First-principles data

r2SCAN-L predicts that CaIn2GeO6 [R3] (ordering with R3 symmetry, 60% of pairs unlike) (remark: doubtful: it includes the strain energy of another functional's geometry) has a total energy with respect to the R-3 configuration with 40% unlike-atom pairs of 33.88 meV/atom.